First-principles data

Calculations on a surface Mo atom (bonded to 10 Mo, and to N of the adsorbate; 0.2 Å above the adsorbate-free surface's top heavy atom; one of 3 alike) beside intact adsorbed Hf(NEtMe)4 on clean (110) surface of molybdenum (surface coverage 0.65 nm⁻²) with r²SCAN+rVV10 yield a shortest bond length Mo-Mo of 2.72 Å, a longest bond length Mo-Mo of 3.20 Å and a bond length Mo-N (to the adsorbate) of 2.35 Å.